Simulation summary

[r2SCAN on HSE06 geometries] monoclinic ZrO2 (P21/c), La-for-Zr substitution paired with a Ta-for-Zr substitution (La_{Zr}–Ta_{Zr}), charge +1, spin 1/2, about C1 symmetry, nucleus: O with 1 Ta at 2.02 Å, 1 Zr at 2.08 Å, 1 O at 2.09 Å and 1 La at 2.40 Å, 2.09 Å from the atom with the most spin (remark: a lower, rearranged state exists; in a test radical the isotropic part was over 25% off the all-electron value): isotropic ¹⁷O hyperfine coupling a = -73.7 MHz, axial ¹⁷O hyperfine coupling b (A∥ = a + 2b) = -63.6 MHz